Simulation summary

According to r²SCAN, ZnMg3Y4 in P4/mmm has a nearest-neighbour bond length d(Y–Zn) of 3.12 angstrom and a nearest-neighbour bond length d(Y–Mg) of 3.27 angstrom.